DFT results

Q: What does r2SCAN+rVV10 with HSE06 band edges give for Hg vacancy in Cu2HgSnTe2Se2 (C2) (in the growth that favours it most)?
A: The E_f(q = 0, E_F = E_VBM) is 1.14 eV, the E_f(q = -1, E_F = E_VBM) is 1.19 eV and the E_f(q = -2, E_F = E_VBM) is 1.36 eV.

Q: What does r2SCAN with HSE06 band edges give for In at the Zn position (InZn) in ZnS (P3m1, no. 156) (growth environment in which the defect forms most readily, lattice site 1b (1/3, 2/3, 0.38)) (remark: further charges may be stable)?
A: The E_f(q = +1, E_F = E_VBM) is -1.54 eV and the E_f(q = -1, E_F = E_VBM) is 4.61 eV.

Q: What does r2SCAN with HSE06 band edges give for F at the O position (FO) in Ca2MgO3 (P-3m1, no. 164) (defect at 2d (1/3, 2/3, 0.85), optimal synthesis conditions for its formation)?
A: The E_f(q = +1, E_F = E_VBM) is -3.57 eV and the E_f(q = 0, E_F = E_VBM) is 2.11 eV.

Q: What does r2SCAN with HSE06 band edges give for the As vacancy (VAs) in ZnGaAsS (R3m, no. 160) (in the growth regime where the defect forms most readily) (remark: further charges may be stable)?
A: The E_f(q = +3, E_F = E_VBM) is 1.89 eV, the E_f(q = +2, E_F = E_VBM) is 2.14 eV, the E_f(q = +1, E_F = E_VBM) is 1.81 eV, the E_f(q = 0, E_F = E_VBM) is 2.56 eV, the E_f(q = -1, E_F = E_VBM) is 3.34 eV and the E_f(q = -2, E_F = E_VBM) is 5.02 eV.